Sc3Zn9Al2 (space group C2/m), neutral Zn-on-Al antisite, 28-atom cell | DFT (r2SCAN) | near-Fermi-level density of states (DOS, window half-width ≈ 0.4 eV): 0.421 states/eV per atom
(010)-oriented Pd5Ag surface (space group No. 65), 5.9 Å thick layer | rev-vdW-DF2 (remark: doubtful: it includes the strain energy of another functional's geometry) | specific surface energy: 1.9 J m⁻²
(100)-oriented Nb8Au surface (space group No. 139), 19.3 Å thick layer | r²SCAN+SOC | calculated band gap: 0.0 eV
AlIn3S4 (space group Pm) | r²SCAN50 | calculated band gap: 4.2 eV